{"compound": "α-Sn", "space_group": "Fd-3m", "system": "+4.5% shear strain between [110] and [001]", "method": "r²SCAN", "mean NN distance [Å]": 2.824, "shortest Sn–neighbor distance in the first coordination shell [Å]": 2.824, "distance from Sn to its farthest first-shell neighbor [Å]": 2.866}
{"compound": "Ca1 Mg4 Si2 Sn2 Sr1", "space_group": "Amm2", "system": "in the SrCaMg₄Ga₂Sn₂ lattice", "method": "r²SCAN", "mean NN distance [Å]": 2.875, "average of the 5 shortest interatomic distances from the Si site [Å]": 2.739}
{"compound": "Al1 Cu2 In1 S4", "space_group": "I4̄2m", "system": "-4.5% axial strain along [001] at fixed cross-section", "method": "HSE06", "mean NN distance [Å]": 2.281, "shortest S–neighbor distance in the first coordination shell [Å]": 2.243, "distance from S to its farthest first-shell neighbor [Å]": 2.455}
{"compound": "Al2 O4 Sr1", "space_group": "Pnma", "system": "in the CaAl₂O₄ lattice", "method": "r²SCAN", "mean NN distance [Å]": 1.960, "average of the 8 shortest interatomic distances from the Sr site [Å]": 2.430}
{"compound": "anatase TiO₂", "system": "shear strain of +1.5% between the [001] and [100] directions", "method": "r²SCAN", "mean NN distance [Å]": 1.932, "shortest Ti–neighbor distance in the first coordination shell [Å]": 1.931, "distance from Ti to its farthest first-shell neighbor [Å]": 1.987}
{"compound": "Mg2Hg2S3Se", "space_group": "R3m", "system": "on the lattice of Mg2Cd2S3Se", "method": "HSE06", "mean NN distance [Å]": 2.502, "average of the 4 shortest interatomic distances from the Hg site [Å]": 2.577}
{"compound": "Co1 Mo3", "space_group": "Pm3̄n", "system": "in the Mo₃Al lattice", "method": "PBEsol", "mean NN distance [Å]": 2.533, "average of the 12 shortest interatomic distances from the Co site [Å]": 2.750}
{"compound": "CdGaAsSe", "space_group": "R3m", "system": "on the lattice of CdGaAsS", "method": "r²SCAN", "mean NN distance [Å]": 2.446, "average of the 4 shortest interatomic distances from the Se site [Å]": 2.539}
{"compound": "TiP-type ZrAs", "system": "shear strain of +5.4% between the [112̄0] and [0001] directions", "method": "r²SCAN", "mean NN distance [Å]": 2.653, "shortest Zr–neighbor distance in the first coordination shell [Å]": 2.626, "distance from Zr to its farthest first-shell neighbor [Å]": 2.877}
{"compound": "Ca3 Na3 P2 Sb1", "space_group": "P6̄2m", "system": "in the Na₃Sr₃P₂Sb lattice", "method": "r²SCAN", "mean NN distance [Å]": 3.076, "average of the 7 shortest interatomic distances from the Ca site [Å]": 3.323}
{"compound": "Bi1 F4 Na1", "space_group": "I4₁/amd", "system": "in the AgBiF₄ lattice", "method": "r²SCAN", "mean NN distance [Å]": 2.414, "average of the 8 shortest interatomic distances from the Na site [Å]": 2.513}
{"compound": "O6 Se1 Sr3", "space_group": "R3̄", "system": "in the Ba₃SeO₆ lattice", "method": "PBEsol", "mean NN distance [Å]": 2.080, "mean radius of the first coordination shell around the strontium site [Å]": 2.799}
{"compound": "wurtzite ZnTe", "space_group": "P6₃mc", "system": "shear strain of +2.25% between the [0001] and [11̄00] directions", "method": "r²SCAN", "mean NN distance [Å]": 2.642, "shortest Zn–neighbor distance in the first coordination shell [Å]": 2.640, "distance from Zn to its farthest first-shell neighbor [Å]": 2.654}
{"compound": "Cs₂AgBiCl₆ double perovskite", "system": "(001) biaxial strain, ε∥ = -2.4%, ε⊥ = 0", "method": "r²SCAN", "mean NN distance [Å]": 2.856, "shortest Cs–neighbor distance in the first coordination shell [Å]": 3.732, "distance from Cs to its farthest first-shell neighbor [Å]": 3.778}
{"compound": "Al1 C2 Hf4 P1", "space_group": "P6̄m2", "system": "in the Hf₄InPC₂ lattice", "method": "r²SCAN", "mean NN distance [Å]": 2.448, "average of the 12 shortest interatomic distances from the Al site [Å]": 3.216}
{"compound": "Ag1 Se2 Tl1", "space_group": "I4̄2d", "system": "in the AgInSe₂ lattice", "method": "r²SCAN", "mean NN distance [Å]": 2.618, "average of the 4 shortest interatomic distances from the Tl site [Å]": 2.664}
{"compound": "Pt2 Si2 Ti1 Zr1", "space_group": "P4̄m2", "system": "(001) biaxial strain, ε∥ = -4.5%, ε⊥ = 0", "method": "r²SCAN", "mean NN distance [Å]": 2.503, "shortest Pt–neighbor distance in the first coordination shell [Å]": 2.472, "distance from Pt to its farthest first-shell neighbor [Å]": 2.564}
{"compound": "Ca2Pd2In", "space_group": "Immm", "system": "on the lattice of Ca2Pd2Ag", "method": "r²SCAN", "mean NN distance [Å]": 2.808, "average of the 4 shortest interatomic distances from the In site [Å]": 2.714}
{"compound": "RuCo2Ni2", "space_group": "R-3m", "system": "+1.6% biaxial strain in the (0001) plane, other dimensions held", "method": "r²SCAN", "mean NN distance [Å]": 2.501, "shortest Ru–neighbor distance in the first coordination shell [Å]": 2.576, "distance from Ru to its farthest first-shell neighbor [Å]": 2.590}
{"compound": "orthorhombic YInO₃", "system": "(001) biaxial strain, ε∥ = +3%, ε⊥ = 0", "method": "HSE06", "mean NN distance [Å]": 2.181, "shortest In–neighbor distance in the first coordination shell [Å]": 2.143, "distance from In to its farthest first-shell neighbor [Å]": 2.285}
{"compound": "K2TeSe3", "space_group": "Cc", "system": "on the lattice of K2TeS3", "method": "PBEsol", "mean NN distance [Å]": 2.734, "mean radius of the first coordination shell around the selenium site [Å]": 2.544}
{"compound": "Mg5 O6 Zn1", "space_group": "R32", "system": "(0001) biaxial strain, ε∥ = +1%, ε⊥ = 0", "method": "r²SCAN", "mean NN distance [Å]": 2.024, "shortest Mg–neighbor distance in the first coordination shell [Å]": 2.021, "distance from Mg to its farthest first-shell neighbor [Å]": 2.105}
{"compound": "PbZnSe2", "space_group": "Cm", "system": "on the lattice of CdZnSe2", "method": "HSE06", "mean NN distance [Å]": 2.515, "average of the 4 shortest interatomic distances from the Pb site [Å]": 2.948}
{"compound": "B1 Ga1 P2", "space_group": "P3m1", "system": "+2% axial strain along [11̄00] at fixed cross-section", "method": "r²SCAN", "mean NN distance [Å]": 2.088, "shortest B–neighbor distance in the first coordination shell [Å]": 1.984, "distance from B to its farthest first-shell neighbor [Å]": 2.161}